compound; symmetry; theory; result
Pt₄CuAu intermetallic; #123; DFT-r2SCAN; DOS(EF) (with SOC) 0.98 per eV per atom
F₆SeSr; #166; DFT-r2SCAN; "shortest Se–F bond length 1.94 Å; shortest Sr–F bond length 2.68 Å"